Calculated properties

crystal, symmetry, theory, result
EuO12P4Tl2, #82, r2SCAN shifted to the HSE06 gap, "calculated absorption onset energy minus bandgap 0.03 eV; E_onset (direct absorption, α = 10/μm) 7.05 eV; coefficient of direct absorption for 589 nm light 5.7 per μm; ideal solar cell efficiency for a 0.5 μm thick absorber with direct absorption only 18.9 %"
HgThF6, Fm-3m, r²SCAN, mean atomic volume 23.2 Å³ per atom